First-principles data

[r²SCAN] sinoite (Si₂ON₂), (100) facet: surface energy per unit area = 2.72 J/m2
[r²SCAN+rVV10] BaSn₃S₄ (barium tin sulfide) (R3̄m), (011̄8) facet: surface energy per unit area = 0.28 J/m2
[r²SCAN] h-TiAl₂ (131) surface: surface energy per unit area = 1.62 J/m2
[r²SCAN] VFeSb (vanadium iron antimonide) (F4̄3m), (100) facet: surface energy per unit area = 1.53 J/m2
[GGA-PBEsol] Li₃V₂Sb₄ (lithium vanadium antimonide) (P6₃/mmc), (213̄0) facet: surface energy per unit area = 0.93 J/m2
[r²SCAN] Ba5OS4 (I4), (001) surface: surface energy per unit area = 0.41 J/m2
[r²SCAN] antifluorite K₂O (331) surface (Fm3̄m): surface energy per unit area = 0.33 J/m2
[r²SCAN] Ti4CrCuGe5 (I222), (100) surface: surface energy per unit area = 1.39 J/m2
[r²SCAN] Fe-Co compound FeCo₇ (Fm3̄m), (211) facet: surface energy per unit area = 2.71 J/m2
[r²SCAN+rVV10] KAg4F5 (I4/m), (310) surface: surface energy per unit area = 0.44 J/m2
[r²SCAN] Zr₂TiC₂ (zirconium titanium carbide) (C2/m), (101̄) facet: surface energy per unit area = 1.91 J/m2
[r²SCAN] Co-Zn compound Co₇Zn (P6̄m2), (101̄0) facet: surface energy per unit area = 2.03 J/m2
[r²SCAN] CuMn₂Ti₃(PO₄)₆ (11̄1) surface (P1) (remark: may be polar): surface energy per unit area = 0.70 J/m2
[r²SCAN] Sr₃CuRhO₆ (strontium copper rhodium oxide) (C2/c), (110) facet: surface energy per unit area = 1.23 J/m2
[r²SCAN+rVV10] MgHgCd2S4 (I-42m), (001) surface: surface energy per unit area = 0.75 J/m2
[r²SCAN] Ti-Cr-Rh compound Ti₂CrRh (Fm3̄m), (110) facet: surface energy per unit area = 2.10 J/m2
[r²SCAN] CaCuBi (P63/mmc), (11-24) surface: surface energy per unit area = 0.66 J/m2
[r²SCAN+rVV10] ordered AlAs₀.₅P₀.₅ (211) surface (I4̄2d): surface energy per unit area = 1.28 J/m2
[r²SCAN] V-Mn-Os compound V₄Mn₃Os (Pmmm), (112) facet: surface energy per unit area = 2.44 J/m2
[r²SCAN+U] Rb₂NiO₂ (rubidium nickel oxide) (I4/mmm), (211) facet: surface energy per unit area = 0.28 J/m2
[r²SCAN] Hg2ZnS3 (Cmc21), (100) surface: surface energy per unit area = 0.23 J/m2
[r²SCAN] V3N2 (Pmn21), (110) surface: surface energy per unit area = 2.46 J/m2
[r²SCAN] MnFeCo2 (Fm-3m), (110) surface: surface energy per unit area = 2.58 J/m2
[r²SCAN] Ca₂AuSi₂ (calcium gold silicide) (C2/m), (201̄) facet: surface energy per unit area = 0.79 J/m2
[r²SCAN] ZnCl2 (I-42d), (100) surface: surface energy per unit area = 0.29 J/m2
[r²SCAN+rVV10] InSbTe₃ (112̄0) surface (R3m): surface energy per unit area = 0.43 J/m2
[r²SCAN] Ni3PtSi4 (P21/m), (011) surface, no spin: surface energy per unit area = 1.75 J/m2
[r²SCAN+rVV10] Zn5In2Te8 (P2), (110) surface: surface energy per unit area = 0.53 J/m2
[r²SCAN] Ti₅NbC₅ (titanium niobium carbide) (C2/m), (201̄) facet: surface energy per unit area = 2.01 J/m2
[r²SCAN] La₂Zr₂O₇ (lanthanum zirconium oxide) (Fd3̄m), (211) facet: surface energy per unit area = 1.71 J/m2
[r²SCAN+D4] C₆N₄ (100) surface (P2₁/c): surface energy per unit area = 0.13 J/m2
[r²SCAN] CoTeO3 (Pnma), (001) surface: surface energy per unit area = 0.32 J/m2